{"formula": "La3N3O2Si", "sg": "#42", "case": "(011) facet", "xc": "r²SCAN", "surface energy [J/m2]": 1.25}
{"formula": "C15 Mo2Zr", "sg": "#227", "case": "(111) facet", "xc": "r²SCAN", "surface energy [J/m2]": 2.88}